Simulation summary

compound  symmetry  case  method  remark  result
(310)-oriented V<sub>5</sub>GeSi<sub>2</sub> surface  I4/mcm, No. 140  -  DFT (r2SCAN)  -  surface energy per unit area 2.44 J/m²
(0001)-oriented Ti<sub>5</sub>Sn<sub>3</sub> surface  P6<sub>3</sub>/mcm, No. 193  -  DFT (r2SCAN)  on (0001), with the saddle 0.59 eV below the gas  r2SCAN H<sub>2</sub>O(g) dissociative chemisorption barrier 0.00 eV
BaHf<sub>4</sub>N<sub>6</sub>  P2<sub>1</sub>/m, No. 11  -  hybrid DFT (HSE06)  -  theoretical band gap 2.80 eV
half-Heusler TaRuSb  -  start: r²SCAN  G0W0 from r²SCAN  -  G0W0-corrected r2SCAN minimum direct band gap 2.15 eV; energy of the minimum direct gap above E<sub>g</sub> in r²SCAN-based G₀W₀ 1.21 eV
Gd<sub>12</sub>BiNb<sub>3</sub>O<sub>28</sub>  C2/m, No. 12  -  DFT (r2SCAN)  -  volume per atom 13.8 Å³/atom
LaNiI  P63/mmc  -  r²SCAN+rVV10  -  volume per atom 29.2 Å³/atom
Y<sub>12</sub>MgCo<sub>5</sub>  Immm, No. 71  -  DFT (r2SCAN)  -  elongation of the Wulff shape 1.01; flatness of the equilibrium crystal habit 1.1; relative area of the most exposed facet family in the Wulff construction 18 %; area-averaged γ of the equilibrium crystal shape (ECS) 1.11 J/m²; 5 nm particle formation energy 0.145 eV/atom; sphericity of the equilibrium crystal shape 0.97
CuHf<sub>7</sub>Zr<sub>8</sub>O<sub>32</sub>  I-42m, No. 121  -  DFT (r2SCAN)  -  bulk modulus K 209 GPa